First-principles data

Compound & System & Method & Remark & Stable charge across the gap of amorphous InGaZnO4 [e] \\
\hline
tin substituting for gallium near the interface of amorphous SiO₂ on amorphous InGaZnO₄ & 2.6 Å into the amorphous InGaZnO4 from interface 1 & TASK & one site in one model; shallow levels aren't counted & 1 \\
an O vacancy near the interface of amorphous HfO2 on amorphous InGaZnO4 & 4.3 Å into the amorphous HfO2 from interface 1, at a site bonded to 3 Hf & DFT-HSE06 & one site in one model; shallow levels aren't counted; a nearby site is lower; a lower state of another sort isn't counted; includes a wider rearrangement of the stack; a lower structure may be missing & 2 \\
complex of one oxygen vacancy and 2 hydrogen atoms near the a-Al₂O₃/a-InGaZnO₄ interface & 2.0 Å into the amorphous Al2O3 from interface 2 & DFT-r2SCAN & one site in one model; shallow levels aren't counted; the passivant doesn't stay bonded at the defect; includes a wider rearrangement of the stack; its depth differs with its charge & 4 \\